DFT results

ZnGaPS in R3m, no. 160 by HSE -> computed E_g^dir 2.85 eV
BaMn6O12 in C2/m, no. 12 by r2SCAN+U -> site magnetic moment (max.) 3.28 Bohr magnetons, net magnetization 0.00 T, ferromagnetic stabilization energy relative to the lowest competing magnetic order -7 meV per magnetic atom
GdScO3 in Pnma by HSE (remark: the magnetic order is undecided) -> site magnetic moment (max.) 6.86 Bohr magnetons, net magnetization 0.00 T, ferromagnetic stabilization energy relative to the lowest competing magnetic order -1 meV per magnetic atom
BiTe2 in C2/m by r2SCAN+rVV10 -> bulk modulus B 27 GPa